Calculated properties

Ca4NiZn3 in Pmm2; DFT (r2SCAN); bulk modulus: 37 GPa
Rb2PbO2 in P-1; DD-r2SCANH with spin-orbit coupling; theoretical band gap: 3.77 eV